First-principles data

BaAg2SiS2Te2 [C2] | SCAN+rVV10 | volume 27 Å³ per atom
Ti3Te4S2 [P1] | r²SCAN+D3(BJ) | bulk modulus 32 GPa
RuPt [I4_1/amd] | DFT-LDA (remark: doubtful: it includes the strain energy of another functional's geometry) | formation energy 0.0 eV per atom
Co4GaAlSn2 [Pmmm] | GGA-PBEsol | volume 13 Å³ per atom
HfVP [P-62m] | MGGAC | density of states within about 0.2 eV of the Fermi level 0.298 states/eV per atom | spin polarisation near the Fermi level -27.10 % | largest spin moment on one atom 1.380 μB
AgSnGaF6 [P3], biaxially strained by +3% in the (0001) plane | PBEsol+D3(BJ) (remark: doubtful: this method may have relaxed the cell to another structure than the given one) | calculated band gap 3.5 eV
D022 NbAl3 | PET-OMat-S (machine-learned potential) | formation energy -0.4 eV per atom
SnPbTi2O6 [I4mm] | MACE-MPA-0+D3(BJ) (machine-learned potential) | shear modulus (Hill average) 32.82 GPa | Young's modulus (Hill average) 80.60 GPa | highest zone-centre vibration of the computed cell 809.3 cm⁻¹ | energy of mixing from PbTiO3 and SnTiO3 in the P4mm structure -7.623 meV/atom | Poisson's ratio (Hill average) 0.228 | longitudinal speed of sound in a polycrystal 3.884 km/s